optB88-vdW//r2SCAN+rVV10 run on pristine Ru(0001), MoCl5 adsorbed on a full inhibitor layer of butanethiol (bound by BuSH → C4H9S* + ½ H2; 5.7 per nm²), less one molecule per cell,, 1.57 nm² cell (remark: not checked against measurements; it binds more strongly between the inhibitors; the adsorbed precursor is ionized, so this holds only at about one per cell) finished: adsorption energy for molecular (undissociated) adsorption, negative if favourable = -1.95 eV
rev-vdW-DF2//r2SCAN+rVV10 run on bare (100) face of TiN, bis(ethylcyclopentadienyl)ruthenium adsorbed on a full inhibitor layer of butanal (bound by butanal → C4H7O* + ½ H2; 5.6 per nm²), 1.78 nm² cell (remark: not checked against measurements) finished: adsorption energy for molecular (undissociated) adsorption, negative if favourable = -0.68 eV
ωB97M-V//r2SCAN+rVV10 run on methyl-functionalized amorphous SiO₂ (model of SiOCH) with 2.8 Si-CH₃/nm² and 1.4 OH/nm², (dimethylamino)dimethyl(3,3,3-trifluoropropyl)silane adsorbed, 1.45 nm² cell (remark: not checked against measurements; one patch of a glass that a learned potential made; the slab may have a lower form) finished: adsorption energy for molecular (undissociated) adsorption, negative if favourable = -0.91 eV
rev-vdW-DF2//r2SCAN+rVV10 run on OH-terminated amorphous Al₂O₃ (7.2 OH nm⁻²), Mo(C6H6)2 adsorbed on a full inhibitor layer of acetylacetone (enol) (bound by Hacac + OH* → C5H7O2* + H2O; 3.6 per nm²), 1.11 nm² cell (remark: not checked against measurements; a structure isn't fully relaxed; one patch of a glass that a learned potential made; the slab has a lower form) finished: adsorption energy for molecular (undissociated) adsorption, negative if favourable = -0.58 eV
r2SCAN+rVV10 run on bare Cu(111), HfI4 adsorbed on a full inhibitor layer of 3-hexyne (bound by hexyne → C6H9* + ½ H2; 2.7 per nm²), 1.48 nm² cell (remark: not checked against measurements; the inhibitors move aside, over an unknown barrier) finished: adsorption energy for molecular (undissociated) adsorption, negative if favourable = -1.37 eV
optB88-vdW//r2SCAN+rVV10 run on amorphous Si₃N₄ surface with 4.3 NH₂ nm⁻² and 4.3 NH nm⁻², bis(cyclopentadienyl)ruthenium adsorbed on a full inhibitor layer of acetylacetone (enol) (bound by Hacac + NH2* → C5H7O2* + NH3; 3.4 per nm²), 1.16 nm² cell (remark: not checked against measurements; one patch of a glass that a learned potential made; the slab has a lower form) finished: adsorption energy for molecular (undissociated) adsorption, negative if favourable = -0.78 eV
rev-vdW-DF2//r2SCAN+rVV10 run on OH-terminated amorphous HfO₂ (6.7 OH nm⁻²), HfCl4 adsorbed on a full inhibitor layer of ethanethiol (bound by EtSH + OH* → C2H5S* + H2O; 3.3 per nm²), 1.19 nm² cell (remark: not checked against measurements; includes a rearrangement of the surface; one patch of a glass that a learned potential made) finished: adsorption energy for molecular (undissociated) adsorption, negative if favourable = -1.15 eV
optB88-vdW//r2SCAN+rVV10 run on bare W(110), bis(tert-butylimido)bis(dimethylamido)molybdenum adsorbed on a full inhibitor layer of 3-hexyne (bound by hexyne → C6H9* + ½ H2; 3.4 per nm²), less one molecule per cell,, 1.48 nm² cell (remark: not checked against measurements) finished: adsorption energy for molecular (undissociated) adsorption, negative if favourable = -1.16 eV
HSE06-D3(BJ)//r2SCAN+rVV10 run on model native oxide of Cu: Cu₂O(100), bridging OH coverage 5.6 per nm², tricarbonyl(trimethylenemethane)ruthenium adsorbed on a full inhibitor layer of bis(dimethylamino)dimethylsilane (bound by SiMe2(NMe2)2 + H* → SiC4H12N* + C2H7N; 1.4 per nm²), less one molecule per cell,, 1.43 nm² cell (remark: not checked against measurements) finished: adsorption energy for molecular (undissociated) adsorption, negative if favourable = -0.78 eV
rev-vdW-DF2//r2SCAN+rVV10 run on OH-terminated amorphous Ta₂O₅ (4.7 OH nm⁻²), MoCl5 adsorbed on a full inhibitor layer of acetylacetone (enol) (bound by Hacac + OH* → C5H7O2* + H2O; 3.1 per nm²), 1.27 nm² cell (remark: not checked against measurements; one patch of a glass that a learned potential made; the slab has a lower form) finished: adsorption energy for molecular (undissociated) adsorption, negative if favourable = -0.86 eV